DFT results

amorphous Ge7Te54S39 (at.%) by r²SCAN+rVV10 (remark: a learned potential made the glass; this method failed its lab check; its conductivities tend to be low) -> Allen-Feldman thermal conductivity (600 K) 0.142 W/(m K)
amorphous SiO2–TiO2–Nb2O5 (45.9 mol% SiO2, 36.5 mol% TiO2, 17.6 mol% Nb2O5) by r²SCAN+rVV10 (remark: a learned potential made the glass; this method failed its lab check; its conductivities tend to be low) -> Allen-Feldman thermal conductivity (100 K) 0.426 W/(m K), Allen-Feldman thermal conductivity (150 K) 0.578 W/(m K), Allen-Feldman thermal conductivity (200 K) 0.685 W/(m K), Allen-Feldman thermal conductivity (250 K) 0.764 W/(m K), Allen-Feldman thermal conductivity (400 K) 0.905 W/(m K), Allen-Feldman thermal conductivity (500 K) 0.955 W/(m K)
amorphous C29H23N25Si23 (2.001 g/cm3) by r²SCAN+rVV10 (remark: a learned potential made the glass; this method failed its lab check; its conductivities tend to be low) -> Allen-Feldman thermal conductivity (600 K) 0.931 W/(m K)
amorphous Hf0.56Al0.35Si0.09O1.11N0.48 by r²SCAN+rVV10 (remark: a learned potential made the glass; this method failed its lab check; its conductivities tend to be low) -> Allen-Feldman thermal conductivity (100 K) 0.359 W/(m K), Allen-Feldman thermal conductivity (150 K) 0.515 W/(m K), Allen-Feldman thermal conductivity (200 K) 0.641 W/(m K), Allen-Feldman thermal conductivity (250 K) 0.737 W/(m K), Allen-Feldman thermal conductivity (400 K) 0.901 W/(m K), Allen-Feldman thermal conductivity (500 K) 0.954 W/(m K)